Simulation summary

Crystal & Symmetry & System & Theory & Remark & Density of states within about 0.4 eV of the Fermi level [states/eV per atom] \\
\hline
PdTcO4 & #14 & using the MnPdO4 cell parameters & SOGGA11 & doubtful: a missing or small moment may come from starting with too little spin, or none & 0.450 \\
AuGa2 & Cmce & - & BEEF-vdW & - & 0.310 \\